{"formula": "a single H adatom on bare rutile TiO2(110)", "xc": "r2SCAN+rVV10", "remark": "may depend on the cell and k-mesh; depends on the slab's thickness", "minimum adatom–O distance in the ground-state adsorption geometry [angstrom]": 0.96, "height h at the preferred adsorption site, above the top atom of the clean surface [angstrom]": 0.98, "Bader charge at the lowest-energy site [e]": 0.61, "absolute value of the Hirshfeld-projected spin moment on the adatom, most stable site [μ_B]": 0.00}
{"formula": "SiO2", "sg": "P3121", "case": "α-quartz structure, in tension along [0001], other stresses relaxed", "xc": "r²SCAN", "lateral strain in the [2-1-10] direction at 1% elongation [%]": -0.1, "lateral strain in the [2-1-10] direction at 2.5% elongation [%]": -0.3, "lateral strain in the [2-1-10] direction at 5% elongation [%]": -0.4, "lateral strain in the [2-1-10] direction at 7.5% elongation [%]": -0.5, "lateral strain in the [2-1-10] direction at 10% elongation [%]": -0.5, "lateral strain in the [2-1-10] direction at 12.5% elongation [%]": -1.2}
{"formula": "3C-SiC", "case": "substitutional Ga impurity at the C site (GaC), charge state +2, 3 unpaired electrons, free-carrier scattering neglected, defect concentration 1 × 10²⁰ cm⁻³", "xc": "r2SCAN + T-matrix and Boltzmann transport", "remark": "this method missed its lab check on dopants that give free carriers; the defect's scattering is probably a little low; leaves out scattering by the defect's spin or reorientation; may not be converged in the phonon mesh", "κ_L reduction at 300 K [%]": 59, "defect contribution to the thermal resistivity at 300 K [m K/kW]": 2.8}
{"formula": "clean Si(001)-2×1 with rebonded SB steps", "case": "reaction SiH3Cl(g) → SiH2Cl* + H* (dissociative adsorption) at the two atoms of the upper terrace's last dimer (bare Si and bare Si), 4.73 nm² cell", "xc": "rev-vdW-DF2//r2SCAN+rVV10", "remark": "not checked against measurements; the steps were kept buckled, though a level form with spins is lower in some methods", "precursor-state adsorption energy before reaction (negative = bound) [eV]": -0.38, "overall reaction energy, from the separated reactants to the product [eV]": -1.97}
{"formula": "bare Mo(110) surface", "case": "ordered monolayer of the phosphonic acid C11H25O3P (R-PO(OH)2 → RPO3H* + ½ H2, R = undecyl), molecular coverage 3.58 nm⁻², 1 per periodic cell", "xc": "rev-vdW-DF2", "remark": "this kind of calculation missed its lab check; such tilts were far too large", "tilt angle of the tails relative to the surface normal [°]": 53}
{"formula": "clean (100) surface of TiN", "case": "reaction C6H9* + H2 → hexyne + H* at a full inhibitor layer of 3-hexyne (bound by hexyne → C6H9* + ½ H2; 2.8 per nm²), 1.78 nm² periodic slab model", "xc": "rev-vdW-DF2//r2SCAN+rVV10", "remark": "r2SCAN+rVV10 missed its lab check on layers' densities and losses", "reaction barrier from the adsorbed state [eV]": 0.65, "energy of the transition state with respect to the separated reactants [eV]": 0.49, "reaction energy to the adsorbed products, relative to the separated reactants [eV]": 0.03, "energy of the separated products relative to the separated reactants [eV]": 0.64, "energy of desorption of the volatile product [eV]": 0.61}
{"formula": "fluorinated (-111) surface of monoclinic HfO2 with 18.3 F atoms per nm²", "case": "reaction HfH* + 3 F* → Hf vacancy + HfHF3(g) at a top Hf atom (originally bonded to already come out onto the surface, 6.3 Å from its site, and has 6 F), with surface reconstruction, 1.31 nm² surface cell", "xc": "rev-vdW-DF2//r2SCAN+rVV10", "remark": "not checked against measurements; the surface has many rebuilt forms, and lower ones may exist; the surface is metastable, as it has a lower form", "desorption energy of the volatile etch product [eV]": 2.00}
{"formula": "reaction Al(N(CH3)2)3(g) + Rh(CH2CHCH2)(CO)2(g) → RhAl(s) + CH3CHCH2(g) + HN(CH3)2(g) + 2 CH3NCH2(g) + 2 CO(g)", "xc": "ωB97M-V with measured sublimation enthalpies and rev-vdW-DF2's formation energy of the solid", "remark": "this method missed its lab check", "ΔH(298 K) of reaction [eV]": 0.57}
{"formula": "sinoite (Si2N2O)", "case": "oxygen–silicon divacancy (VO–VSi), charge -3, spin 1/2, about C1 symmetry, nucleus: O with 2 Si at 1.63 Å, 3.83 Å from the atom with the most spin", "xc": "HSE", "isotropic part of the ¹⁷O hyperfine tensor [MHz]": -4.98, "axial component of the ¹⁷O hyperfine tensor, (A∥ − A_iso)/2 [MHz]": -0.42, "¹⁷O C_Q [MHz]": -5.44, "asymmetry parameter η": 0.06, "local spin population from Voronoi analysis [electrons]": 0.003, "integrated s spin density inside the atomic PAW sphere [electrons]": 0.001}
{"formula": "β-Si3N4", "case": "N antisite on the Si site (NSi), charge +2, spin 1/2, about Cs symmetry, nucleus: Si with 4 N at 1.73 to 1.76 Å, 3.34 Å from the atom with the most spin, mean of 2 alike", "xc": "DD-PBE0 on HSE06 geometries", "remark": "the isotropic part lacks core polarization", "A_iso(²⁹Si) [MHz]": 2.36, "b(²⁹Si) (A∥ = a + 2b) [MHz]": -0.51}
{"formula": "O2 on EtCp-precovered Ir(111) (1.9 EtCp/nm²)", "case": "periodic surface cell of 1.61 square nanometres", "xc": "RPBE//rev-vdW-DF2", "remark": "the same calculation in rev-vdW-DF2 missed its lab check on clean surfaces; the clean surface's cell may differ in width", "adsorption energy difference from the bare surface (positive if weaker) [eV]": -0.18}
{"formula": "Si–O bond scission by the OH⁻ ion in water for the SiH2(OH)–OSiH3 cluster model of hydrogen silsesquioxane (HSQ)", "case": "3 additional explicit H₂O, etchant at 1 mol L⁻¹, associative reaction path", "xc": "LC-ωPBE-D3(BJ)/SMD//B3LYP-D4", "remark": "this method missed its lab check", "reactant-complex free energy at 25 °C, referenced to the free reactants [kJ/mol]": -10.1, "G(TS1) − ΣG(isolated reactants) at 25 °C (Si–O bond formation and 2 H transfers) [kJ/mol]": 39.6, "free energy ΔG of the reaction intermediate referenced to infinitely separated reactants (adduct, 25 °C) [kJ/mol]": 11.8, "Gibbs energy at 25 °C of the second transition state, where the silicon–oxygen bond breaks, referenced to infinitely separated reactants [kJ/mol]": 25.2, "Gibbs free energy change from the separated reactants to the product complex at 25 °C [kJ/mol]": -7.9}
{"formula": "low-density a-InGaZnO4 (ρ = 4.75 g/cm³)", "case": "O atom (neighbours Zn at 1.88 Å (which has 3 O), Zn at 1.92 Å (4 O), In at 2.08 Å (6 O); 2.48 Å from the defect) with the most spin in its sphere at interstitial H (charge 0; as H on metal; nearest metals Zn at 1.6 Å, In at 2.1 Å, Zn at 3.2 Å, In at 3.5 Å and Ga at 3.6 Å)", "xc": "HSE06 on r2SCAN geometries", "remark": "a learned potential made the glass; the structure isn't a minimum in HSE06; this form is never the stable one in HSE06", "local s spin magnetization inside the PAW sphere [electrons]": 0.006, "p spin population ρ_p inside the atom's PAW sphere [electrons]": 0.188}
{"formula": "gaseous Sb(NHMe)3", "xc": "PBE0-D3(BJ)", "shortest Sb-N bond length (center to ligand) [angstrom]": 2.022, "d_max(Sb-N), center to ligand [angstrom]": 2.032, "q_IAO of the central Sb [e]": 1.12, "Bader charge of the central Sb atom [e]": 1.59}
{"formula": "slab model of the orthorhombic Pca21 Hf0.5Zr0.5O2 (100) surface (free-standing, 8 cation layers)", "case": "polar c axis, layer-by-layer Hf/Zr ordering, no adsorbates", "xc": "r2SCAN on r2SCAN+rVV10 geometries", "remark": "not checked against measurements", "surface energy per unit area (mean of both faces) [J/m2]": 1.61, "total energy relative to the bulk m-phase (P21/c) [meV per cation]": 374.8, "energy of the parent bulk crystal relative to the bulk monoclinic (P21/c) phase [meV per cation]": 54.6, "vacuum level on the side the polarization points toward minus that on the opposite side [eV]": -0.30}
{"formula": "HF-promoted Si–N hydrolysis of the silicon nitride model cluster Si(NHSiH3)3-NH2 in water", "case": "3 additional explicit H₂O, etchant at 1 mol L⁻¹, associative reaction path", "xc": "r2SCAN-D4/SMD//B3LYP-D4", "remark": "this method missed its lab check; in ωB97M-V/SMD it lies below a neighboring minimum, so is no barrier from that side", "Gibbs energy at 25 °C of the second transition state, where the silicon–nitrogen bond breaks, referenced to infinitely separated reactants [kJ/mol]": 5.0}
{"formula": "Pca21-phase HfO2 doped with 6.25% Y and 3.12% Ce (cation-site basis) and containing 1.56% compensating O vacancies (O-site basis)", "case": "zero stress, single Hf29Y2CeO63 SQS, homogeneous polarization switching via Pbcm, O ions crossing the cation planes", "xc": "HSE06 on r2SCAN+rVV10 geometries", "remark": "not checked against measurements", "energy barrier for polarization reversal [meV per formula unit]": 187.4}
{"formula": "adsorbed CN on the Si/Ti-terminated (0001) surface of Ti5Si3", "case": "periodic surface cell of 1.44 square nanometres", "xc": "rev-vdW-DF2", "remark": "not checked against measurements; the surface itself rearranges; at best metastable in rev-vdW-DF2", "Ē_f per adsorbate (θ = 6.9 nm⁻², zero of energy: CH4(g), NH3(g), H2(g)) [eV]": 1.67, "Ē_f per adsorbate (θ = 8.3 nm⁻², zero of energy: CH4(g), NH3(g), H2(g)) [eV]": 1.83}
{"formula": "S/Cu(111) with 18.2 S atoms nm⁻² adsorbed on the originally clean surface", "case": "in-plane supercell area: 0.66 nm2", "xc": "r2SCAN+rVV10", "remark": "a rebuilt layer, which a real surface needn't reach; from a provisional projection", "average ICOHP(S–Cu) (added S bound to 5 Cu, one or more of which sit over 0.6 Å above it) [eV]": -1.77, "average order of the S–Cu bonds as given by ICOBI for introduced sulfur (coordinated by 5 Cu, at least one exceeding its height by more than 0.6 Å)": 0.25}
{"formula": "hexagonal close-packed Ru", "case": "substitutional In dopant (InRu)", "xc": "r²SCAN", "remark": "the same calculation in PBEsol missed its lab check", "algebraically smallest eigenvalue of P_ij, the elastic dipole tensor (positive if the crystal expands) [eV]": 10.5, "median of the three elastic dipole tensor eigenvalues (positive when the crystal tends to expand) [eV]": 10.5, "elastic dipole tensor, max. principal value (> 0 for expansion) [eV]": 16.2}
{"formula": "Si substituting for one Ta atom in the first layer of the Ta(110) surface", "xc": "rev-vdW-DF2", "remark": "this method missed its lab check on pure metals", "substitutional formation energy E_form (Si supplied by solid silicon, Ta removed to solid tantalum) [eV]": -1.11, "ΔE_seg (this site minus the equivalent site at 4.6 Å depth) [eV]": -0.57}
{"formula": "Cu on Ni(110) in pseudomorphic registry", "xc": "r2SCAN+rVV10", "biaxial coherency strain relative to the film's own unstrained face-centered cubic (110) plane (positive in tension) [%]": -2.7}
{"formula": "gaseous SiH(OEt)", "case": "name: ethoxohydridosilicon", "xc": "binary-encounter-Bethe (BEB) theory on Hartree-Fock orbitals with an ωB97M-V threshold", "remark": "not checked against measurements", "peak total electron-impact ionisation cross-section [Å²]": 10.4, "position of the maximum in the electron ionisation cross-section [eV]": 72}
{"formula": "CoSi2", "sg": "Fm-3m", "case": "randomly placed Ge atoms on Si sites, 5.8 per 100 lattice sites, or 9% of the Si sites", "xc": "r2SCAN on PBEsol geometries", "g(E_F), electronic density of states per atom at the Fermi level [states/(eV atom)]": 0.31}
{"formula": "cubic (B1) AlN with 4.17% cation-site Hf and 4.17% anion-site C substitution", "case": "zero pressure, one Al46Hf2C2N46 SQS", "xc": "r2SCAN+rVV10", "volume per cation [Å^3]": 16.92}
{"formula": "substitutional H_O in a TiN(111)/o-Hf0.5Zr0.5O2/TiN(111) stack", "case": "at interface 1, 0.9 Å away from the last atomic plane of the electrode, bonded to 3×Ti and 1×Zr, 6.3×10¹³ cm⁻²", "xc": "LAK", "remark": "one site in one model; not checked against measurements", "ΔE_f at the gate-electrode Fermi level, H2 and O2 molecules as references [eV]": 4.90}
{"formula": "free pair of neutral aluminum and germanium atoms", "case": "pair energy minus the sum of the isolated-atom energies, lowest state found", "xc": "scalar-relativistic r2SCAN", "remark": "not checked against measurements", "interaction energy ΔE_int at 0.2 Å [eV]": 7954.8, "interaction energy ΔE_int at 0.25 Å [eV]": 4995.1, "interaction energy ΔE_int at 0.3 Å [eV]": 3267.0, "interaction energy ΔE_int at 0.35 Å [eV]": 2208.9, "interaction energy ΔE_int at 0.4 Å [eV]": 1541.4, "interaction energy ΔE_int at 0.45 Å [eV]": 1112.2}
{"formula": "an O vacancy with added F near the interface of amorphous Al2O3 on amorphous InGaZnO4", "case": "6.6 Å into the amorphous InGaZnO4 from interface 2", "xc": "HSE", "remark": "one site in one model; shallow levels aren't counted", "q for E_VBM ≤ E_F ≤ E_CBM in a-InGaZnO4 [e]": 1}
{"formula": "gas-phase ion-pair formation e⁻ + Ta(NtBu)(NH2)2 → Ta(NtBu)(NH2)⁺ + NH2⁻ + e⁻", "xc": "PBE0-D3(BJ)//ωB97X-D3(BJ)", "remark": "not checked against measurements", "thermodynamic threshold energy at 0 K [eV]": 10.13}
{"formula": "MoSi2", "sg": "I4/mmm", "case": "interstitial B", "xc": "RPBE", "remark": "not checked against measurements; may not be converged with the cell's size", "formation energy above that of the most favorable B site, at the Mo-rich extreme where the formation energy of a native defect falls to zero [eV]": 2.02, "formation energy above that of the most favorable B site, at the Si-rich extreme where the formation energy of a native defect falls to zero [eV]": 0.00, "E_f − E_f,min for B sites at mid-range chemical potentials [eV]": 0.68}
{"formula": "La-incorporated HfO2/SiO2 on Si(001)", "case": "Si atom (bonded to 3 Si at 2.35 to 2.40 Å; 0.0 Å from the defect's centre; 0.4 Å into the Si from the Si/SiO2 interface at the channel's upper face) at a Si dangling bond (backed by three Si) (charge -1; 0.4 Å into the Si from the Si/SiO2 interface at the channel's upper face) in a stack", "xc": "r2SCAN ΔSCF on HSE06 geometries", "remark": "atoms' shifts narrowly missed their lab check; one small model of the interface; the frozen core made Si's shifts 12% too large in test molecules", "Si 2p CLS vs. the average BE inside defect-free Si [eV]": -1.36}
{"formula": "La-doped wurtzite Al0.75Sc0.25N with La on 12.5% of cation sites", "case": "zero pressure, one Al30Sc12La6N48 SQS", "xc": "HSE", "longitudinal wave velocity along the c axis at constant electric displacement [km s⁻¹]": 7.96}